Q: What does HSE06 give for a pair made of a Cr interstitial and a substitutional Al impurity in diamond cubic elemental silicon (space group Fd-3m) (charge +1, spin 2, about Cs symmetry, nucleus: Si with 4 Si at 2.33 to 2.36 Å, 4.86 Å from the atom with the most spin, mean of 2 alike) (remark: the isotropic part lacks core polarization)?
A: The A_iso(²⁹Si) is -5.08 MHz and the ²⁹Si anisotropic hyperfine parameter b (with A∥ = a + 2b) is -0.31 MHz.